DFT results

r2SCAN+rVV10 predicts that La₃TeI₇ [No. 156] has an energy of formation of -1.69 eV/atom.
r2SCAN+U predicts that hexagonal CuFeO₂ has a hole mass (in the ab plane) of 3.8 m_e and a hole mass (along c) of 14 m_e.